Simulation summary

CsCl-type DyMg / r2SCAN meta-GGA / mean Bader basin volume (Dy): 26.8 Å³ / mean Bader basin volume (Mg): 27.6 Å³
orthorhombic LaPd3Rh2 (Cmmm) / r2SCAN meta-GGA / mean Bader basin volume (La): 20.4 Å³ / mean Bader basin volume (Rh): 17.9 Å³ / mean Bader basin volume (Pd): 17.1 Å³
cubic P6Ru7Zr4 (Im-3m) / r2SCAN meta-GGA / mean Bader basin volume (Zr): 12.4 Å³ / mean Bader basin volume (Ru): 15.3 Å³ / mean Bader basin volume (P): 15.6 Å³
orthorhombic Ca3P2Pt (Pnma) / r2SCAN meta-GGA / mean Bader basin volume (Ca): 14.5 Å³ / mean Bader basin volume (Pt): 26.9 Å³ / mean Bader basin volume (P): 32.9 Å³
Ba4GaBi4 (P42/nmc) / r²SCAN+rVV10 / mean Bader basin volume (Ba): 31.6 Å³ / mean Bader basin volume (Ga): 20.2 Å³ / mean Bader basin volume (Bi): 55.9 Å³
rhombohedral Ba2FeIr3O12 (R-3m) / r2SCAN meta-GGA / mean Bader basin volume (Ba): 26.5 Å³ / mean Bader basin volume (Fe): 6.2 Å³ / mean Bader basin volume (Ir): 11.1 Å³ / mean Bader basin volume (O): 12.4 Å³
orthorhombic NdPt (Pnma) / r2SCAN meta-GGA / mean Bader basin volume (Nd): 19.8 Å³ / mean Bader basin volume (Pt): 28.3 Å³
rhombohedral C2HfMo (R3m) / r2SCAN meta-GGA / mean Bader basin volume (Hf): 10.8 Å³ / mean Bader basin volume (Mo): 11.9 Å³ / mean Bader basin volume (C): 11.5 Å³
monoclinic LiPaRb2Te4 (P2/m) / r²SCAN+rVV10 / mean Bader basin volume (Rb): 29.9 Å³ / mean Bader basin volume (Li): 4.5 Å³ / mean Bader basin volume (Pa): 22.5 Å³ / mean Bader basin volume (Te): 50.7 Å³
orthorhombic CuGaIrNi (Pmmm) / r2SCAN meta-GGA / mean Bader basin volume (Ni): 11.1 Å³ / mean Bader basin volume (Ir): 17.6 Å³ / mean Bader basin volume (Cu): 10.5 Å³ / mean Bader basin volume (Ga): 10.7 Å³
rhombohedral Bi2CaO4 (R-3m) / r²SCAN+rVV10 / mean Bader basin volume (Ca): 12.3 Å³ / mean Bader basin volume (Bi): 25.0 Å³ / mean Bader basin volume (O): 16.2 Å³
orthorhombic Ag2Ga3 (Fdd2) / r2SCAN meta-GGA / mean Bader basin volume (Ag): 19.4 Å³ / mean Bader basin volume (Ga): 17.1 Å³
Ba7Mg2Au2 (Cmmm) / r2SCAN meta-GGA / mean Bader basin volume (Ba): 40.5 Å³ / mean Bader basin volume (Mg): 64.9 Å³ / mean Bader basin volume (Au): 52.0 Å³
KOH (Cmc21) / r2SCAN meta-GGA / mean Bader basin volume (K): 19.7 Å³ / mean Bader basin volume (O): 19.0 Å³ / mean Bader basin volume (H): 2.1 Å³
Zr3Br4Cl2 (P3m1) / r²SCAN+rVV10 / mean Bader basin volume (Zr): 16.4 Å³ / mean Bader basin volume (Br): 28.9 Å³ / mean Bader basin volume (Cl): 26.3 Å³
monoclinic BiCrIn2S6 (P21/m) / r²SCAN+rVV10 / mean Bader basin volume (Bi): 22.5 Å³ / mean Bader basin volume (In): 15.1 Å³ / mean Bader basin volume (Cr): 12.2 Å³ / mean Bader basin volume (S): 27.8 Å³
rhombohedral H6K2MnO6 (R-3) / r²SCAN+U / mean Bader basin volume (K): 17.9 Å³ / mean Bader basin volume (Mn): 6.7 Å³ / mean Bader basin volume (O): 15.0 Å³ / mean Bader basin volume (H): 2.0 Å³
monoclinic BiSbTe3 (P21/m) / r²SCAN+rVV10 / mean Bader basin volume (Bi): 27.2 Å³ / mean Bader basin volume (Sb): 25.1 Å³ / mean Bader basin volume (Te): 41.7 Å³
tetragonal Mg3Pt12Y (P4/mmm) / r2SCAN meta-GGA / mean Bader basin volume (Y): 11.9 Å³ / mean Bader basin volume (Mg): 5.0 Å³ / mean Bader basin volume (Pt): 18.7 Å³
triclinic C17H19MnO2 (P-1) / r²SCAN+rVV10 / mean Bader basin volume (Mn): 9.4 Å³ / mean Bader basin volume (H): 6.6 Å³ / mean Bader basin volume (C): 9.1 Å³ / mean Bader basin volume (O): 19.7 Å³
monoclinic C8H6O5Zn (C2/c) / r²SCAN+rVV10 / mean Bader basin volume (Zn): 9.8 Å³ / mean Bader basin volume (H): 4.9 Å³ / mean Bader basin volume (C): 9.5 Å³ / mean Bader basin volume (O): 15.9 Å³
monoclinic Al2Ca3 (C2/c) / r2SCAN meta-GGA / mean Bader basin volume (Ca): 17.3 Å³ / mean Bader basin volume (Al): 46.8 Å³
monoclinic Ca2GeSe4 (P21) / r²SCAN+rVV10 / mean Bader basin volume (Ca): 14.3 Å³ / mean Bader basin volume (Ge): 14.6 Å³ / mean Bader basin volume (Se): 34.4 Å³
rhombohedral Co8CrZr3 (R3m) / r2SCAN meta-GGA / mean Bader basin volume (Zr): 13.5 Å³ / mean Bader basin volume (Cr): 12.9 Å³ / mean Bader basin volume (Co): 13.6 Å³
monoclinic Ag5Cr2F12 (C2/m) / r²SCAN+U / mean Bader basin volume (Ag): 18.5 Å³ / mean Bader basin volume (Cr): 7.7 Å³ / mean Bader basin volume (F): 13.6 Å³
triclinic Br8Mn7O18Sb10 (P-1) / r²SCAN+U+rVV10 / mean Bader basin volume (Mn): 11.1 Å³ / mean Bader basin volume (Sb): 21.8 Å³ / mean Bader basin volume (O): 14.1 Å³ / mean Bader basin volume (Br): 34.6 Å³
monoclinic BiI3Pb6Sb2 (C2/m) / r²SCAN+rVV10 / mean Bader basin volume (Pb): 29.9 Å³ / mean Bader basin volume (Bi): 39.9 Å³ / mean Bader basin volume (Sb): 38.1 Å³ / mean Bader basin volume (I): 45.2 Å³
triclinic C36H30N4 (P-1) / r²SCAN+rVV10 / mean Bader basin volume (C): 9.6 Å³ / mean Bader basin volume (H): 6.9 Å³ / mean Bader basin volume (N): 23.0 Å³
triclinic C18H16Cl2N4Pd (P-1) / r²SCAN+rVV10 / mean Bader basin volume (N): 11.4 Å³ / mean Bader basin volume (H): 6.1 Å³ / mean Bader basin volume (Pd): 18.8 Å³ / mean Bader basin volume (C): 10.7 Å³ / mean Bader basin volume (Cl): 30.9 Å³
rhombohedral B6Rh12Sr (R-3m) / r2SCAN meta-GGA / mean Bader basin volume (Sr): 17.6 Å³ / mean Bader basin volume (Rh): 14.8 Å³ / mean Bader basin volume (B): 7.5 Å³
ScFe2Pt9 (P4/mmm) / r2SCAN meta-GGA / mean Bader basin volume (Sc): 9.0 Å³ / mean Bader basin volume (Fe): 9.6 Å³ / mean Bader basin volume (Pt): 16.9 Å³
CoIr6Ga5 (Immm) / r2SCAN meta-GGA / mean Bader basin volume (Co): 9.7 Å³ / mean Bader basin volume (Ir): 17.7 Å³ / mean Bader basin volume (Ga): 9.6 Å³